At the rVV10 level, NbOCl2Br in #12 (remark: without LO-TO splitting) shows a highest Γ-point phonon frequency of 386 1/cm. According to DFT-PBEsol, Cd6Se2TeS3 in #1 (remark: without LO-TO splitting) has a highest Γ-point phonon frequency of 275 1/cm. At the DFT-PBEsol level, InSrCsBr6 in #149 (remark: without LO-TO splitting) shows a highest Γ-point phonon frequency of 180 1/cm. At the DFT (r2SCAN) level, ScNa2CsP2O8 in #164 (remark: without LO-TO splitting) shows a highest Γ-point phonon frequency of 1175 1/cm. At the PET-MAD-S 1.6 (machine-learned potential) level, ordered Mg0.2Hg0.4Zn0.4Te in #119 (remark: without LO-TO splitting) shows a highest Γ-point phonon frequency of 283 1/cm. At the hybrid DFT (HSE06) level, BeCd3Se4 in I-42m (on the lattice of BeZn3Se4) (remark: without LO-TO splitting) shows a highest Γ-point phonon frequency of 600 1/cm. According to BEEF-vdW, SiBiSe3 in #148 (remark: without LO-TO splitting) has a highest Γ-point phonon frequency of 521 1/cm. According to GFN1-xTB (tight binding), Zr2Se in #194 (remark: doubtful: it relaxed to a cell whose proportions differ from the given one's by over 8%; without LO-TO splitting) has a highest Γ-point phonon frequency of 151 1/cm. At the PET-OMat-S (machine-learned potential) level, GaCo2Sc3 in #123 ([001] axis strained uniaxially by -3.6%) (remark: without LO-TO splitting) shows a highest Γ-point phonon frequency of 305 1/cm. At the PET-OMAD-S (machine-learned potential) level, sulvanite-type VCu3Te4 (remark: without LO-TO splitting) shows a highest Γ-point phonon frequency of 284 1/cm. According to Stillinger-Weber (force field), ordered Hg0.2Zn0.8S0.2Te0.8 in #82 (remark: without LO-TO splitting) has a highest Γ-point phonon frequency of 409 1/cm. At the hybrid DFT (HSE06) level, AlZn3Mg2 in #166 ((0001) biaxial strain, ε = -1.6%) (remark: without LO-TO splitting) shows a highest Γ-point phonon frequency of 327 1/cm. According to DFT-PBEsol, TaVCN in #187 (remark: without LO-TO splitting) has a highest Γ-point phonon frequency of 751 1/cm. At the DFT-PBEsol level, YLaRbKTe4 in #10 ((001) biaxial strain, ε = +1.6%) (remark: without LO-TO splitting) shows a highest Γ-point phonon frequency of 158 1/cm. At the DFT (LDA) level, tetragonal PbO ((110) biaxial strain, ε = -1.5%) (remark: without LO-TO splitting) shows a highest Γ-point phonon frequency of 446 1/cm. According to DFT-PBEsol, AlPTe3Se in #1 (remark: without LO-TO splitting) has a highest Γ-point phonon frequency of 375 1/cm.